Q: What does DFT-LDA give for VRu2Ga in Fm-3m?
A: The lowest optical phonon at the zone centre (negative if imaginary) is 177.8 cm⁻¹.

Task: estimate the DFT (PBEsol) result for TiTaGe in I4/mmm.
Answer: lowest optical phonon at the zone centre (negative if imaginary) 116.0 cm⁻¹